First-principles data

r2SCAN run on Mg2CaTe3 in Cmc2_1 finished: formation energy = -1.25 eV/atom